PBEsol ΔSCF on r2SCAN+rVV10 geometries predicts that an F atom (bonded to C, and to Mg of the surface; F-C 1.52 Å, F-surface Mg 2.08 Å) of intact adsorbed hexafluorobutadiene on bare MgO(100) surface (coverage 0.71 per nm²) (remark: not checked against measurements; at best metastable, as a reacted form is lower) has a core-level F 1s binding-energy shift (relative to F bonded to C in gaseous C4F6, 1.35 Å from its heavy neighbour) of -3.48 eV. r2SCAN ΔSCF on r2SCAN+rVV10 geometries gives an F atom (bonded to Si, and to Hf of the surface; F-Si 1.80 Å, F-surface Hf 2.19 Å) of intact adsorbed SiF4 on bare monoclinic HfO2(-111) (coverage 0.76 per nm²) (remark: not checked against measurements; at best metastable, as a reacted form is lower) a core-level F 1s binding-energy shift (relative to F bonded to Si in gaseous SiF4) of -3.75 eV, an initial-state part of the F 1s shift (relative to F bonded to Si in gaseous SiF4) of -1.43 eV and a final-state (screening) part of the F 1s shift (relative to F bonded to Si in gaseous SiF4) of -2.32 eV. PBEsol ΔSCF on r2SCAN+rVV10 geometries predicts that an F atom (in F5W; bonded to W; accepting an H bond from O; one of 4 alike) of the adsorbed product of the step O-H* + WF6 → O-WF5* + HF on hydroxyl-covered β-Ga$_{2}$O$_{3}$(010) slab with 5.8 terminal and 5.8 bridging OH per nm² of surface (coverage 0.73 per nm²) (remark: not checked against measurements; the product may have lower forms) has a core-level F 1s binding-energy shift (relative to F bonded to W in gaseous WF6) of -2.42 eV. r2SCAN ΔSCF on r2SCAN+rVV10 geometries gives an F atom (bonded to C, and to Zr of the surface; F-C 1.44 Å, F-surface Zr 2.56 Å; one of 2 alike) of intact adsorbed hexafluorobutadiene on bare monoclinic ZrO2(-111) (coverage 0.75 per nm²) (remark: not checked against measurements; at best metastable, as a reacted form is lower) a core-level F 1s binding-energy shift (relative to F bonded to C in gaseous C4F6, a mean over 2 such atoms) of -2.48 eV, an initial-state part of the F 1s shift (relative to F bonded to C in gaseous C4F6, a mean over 2 such atoms) of -0.70 eV and a final-state (screening) part of the F 1s shift (relative to F bonded to C in gaseous C4F6, a mean over 2 such atoms) of -1.78 eV. PBEsol ΔSCF on r2SCAN+rVV10 geometries gives an F atom (bonded to Si, and to Ir of the surface) of intact adsorbed SiMe3F on Ir(111) with one fcc-bound O atom per four top-layer Ir atoms (2×2 periodicity) (coverage 0.98 per nm²) (remark: not checked against measurements) a core-level F 1s binding-energy shift (relative to F bonded to Si in gaseous SiMe3F, after adding the adsorbate-free surface's work function) of -0.71 eV. HSE06 ΔSCF on r2SCAN+rVV10 geometries gives an F atom (in F5W; bonded to W; one of 5 alike) of reacted WF6 (split into F5W (on N) and F (on Si)) on F- and NH-terminated amorphous Si$_{3}$N$_{4}$ (4.3 and 4.3 per nm², respectively) (coverage 0.86 per nm²) (remark: not checked against measurements; one small patch, and a learned potential made the glass; the surface is metastable, as it has a lower form; other products may be lower; less sure, as electrons probably drifted into a level that the hole pulls down) a core-level F 1s binding-energy shift (relative to F bonded to W in gaseous WF6) of -2.70 eV. RPBE ΔSCF on r2SCAN+rVV10 geometries gives an F atom (bonded to C; one of 7 alike) of intact adsorbed octafluorocyclobutane on clean (001) face of TiSi$_{2}$ in the C54 structure (coverage 0.64 per nm²) (remark: not checked against measurements; the thin slab distorts; the surface is metastable, as it has a lower form; at best metastable, as a reacted form is lower; a charge-transfer final state, so the main line may lie higher) a core-level F 1s binding-energy shift (relative to F bonded to C in gaseous C4F8, after adding the adsorbate-free surface's work function) of -2.13 eV. HSE06 ΔSCF on r2SCAN+rVV10 geometries gives an F atom (bonded to 3 Zn of the surface) of reacted MoF6 (split into F5MoO (with O from the slab, on Zn) and F (on Zn)) on clean wurtzite ZnO(10-10) (coverage 0.75 per nm²) (remark: not checked against measurements; other products may be lower) a core-level F 1s binding-energy shift (relative to F bonded to Mo in gaseous MoF6) of -2.96 eV. PBEsol ΔSCF on r2SCAN geometries predicts that C on Si's site next to F on C's site in 4H-SiC [P63mc] (4H polytype, charge -1, on the C site with 4 Si at 1.88 to 1.90 Å and the Si site with 4 C at 1.89 to 1.90 Å, atom: F with 1 Si at 1.62 Å, part of the defect) (remark: such values missed their lab check, which had only other elements) has a core-level F 1s binding-energy shift (relative to F on C's site at charge +1) of -2.05 eV. PBEsol ΔSCF on r2SCAN+rVV10 geometries predicts that an F atom (bonded to W; one of 6 alike) of intact adsorbed WF6 on bare GaAs(110) surface (coverage 0.74 per nm²) (remark: not checked against measurements; less sure, as electrons probably drifted into a level that the hole pulls down) has a core-level F 1s binding-energy shift (relative to F bonded to W in gaseous WF6) of -3.30 eV. HSE06 ΔSCF on r2SCAN+rVV10 geometries gives an F atom (bonded to Si of the surface; one of 2 alike) of reacted ClF3 (split into ClF (with no bond to the surface) and 2 × F (on Si)) on H-capped Si(111) with H bonded 1:1 to the top-layer Si atoms (coverage 0.87 per nm²) (remark: not checked against measurements; other products may be lower) a core-level F 1s binding-energy shift (relative to F bonded to Cl in gaseous ClF3, a mean over 3 such atoms) of -3.10 eV. RPBE ΔSCF on r2SCAN+rVV10 geometries gives an F atom (bonded to C; one of 2 alike) of intact adsorbed CF2 on H/Ru(0001) (1 ML, fcc hollow) (coverage 0.99 per nm²) (remark: not checked against measurements; at best metastable, as a reacted form is lower; a bond of the surface opens) a core-level F 1s binding-energy shift (relative to F bonded to C in gaseous CF2, after adding the adsorbate-free surface's work function) of -4.75 eV. RPBE ΔSCF on r2SCAN+rVV10 geometries predicts that an F atom (bonded to C; one of 6 alike) of intact adsorbed hexafluoroacetylacetone (enol) on NH-terminated TiN(111) (1 ML of NH on the sites of the next N layer) (coverage 1.08 per nm²) (remark: not checked against measurements; an idealized termination; a bond of the surface opens) has a core-level F 1s binding-energy shift (relative to F bonded to C in gaseous Hhfac, a mean over 6 such atoms, after adding the adsorbate-free surface's work function) of -3.86 eV. r2SCAN ΔSCF on r2SCAN+rVV10 geometries predicts that an F atom (bonded to Al of the surface) of reacted BF3 (split into BF2 (on Al and N) and F (on Al)) on bare AlN(10-10) surface (coverage 1.08 per nm²) (remark: not checked against measurements; other products may be lower) has a core-level F 1s binding-energy shift (relative to F bonded to B in gaseous BF3) of -5.57 eV, an initial-state part of the F 1s shift (relative to F bonded to B in gaseous BF3) of -3.34 eV and a final-state (screening) part of the F 1s shift (relative to F bonded to B in gaseous BF3) of -2.23 eV. HSE06 ΔSCF on r2SCAN+rVV10 geometries predicts that an F atom (in F5W; bonded to W; F-W 1.86 Å) of reacted WF6 (split into F5W (on Ge and Si) and F (on Si)) on uncovered (100) face of Si$_{0.5}$Ge$_{0.5}$, reconstructed into asymmetric dimers with primitive (2×2) periodicity (coverage 0.82 per nm²) (remark: not checked against measurements; one random arrangement of the alloy; other products may be lower; less sure, as electrons probably drifted into a level that the hole pulls down) has a core-level F 1s binding-energy shift (relative to F bonded to W in gaseous WF6) of -4.01 eV. PBEsol ΔSCF on r2SCAN geometries gives $\mathrm{Ti_{Hf}}$-$\mathrm{F_{O}}$ in zircon-type hafnium silicate (charge +1, atom: F with 1 Si at 1.66 Å and 1 Hf at 2.22 Å, part of the defect) (remark: such values missed their lab check, which had only other elements) a core-level F 1s binding-energy shift (relative to F on O's site at charge +1) of -0.26 eV.